Simulation summary

PBEsol+DMFT at 600 K with U = 4.9 eV and J = 0.48 eV, paramagnetic predicts that La₂RuN₃ (space group #71) (u: 4.9, j: 0.48, double counting: following, bands: pbesol, kelvin: 600) has a paramagnet's gap by DMFT of 0.0 eV, a mass enhancement by DMFT of 1.31, an electronic heat capacity coefficient γ by DMFT, per formula unit of 14.3 mJ/(mol K²), a paramagnet's largest lasting local moment along one axis by DMFT of 0.41 μB and a largest instantaneous local moment along one axis by DMFT of 1.62 μB.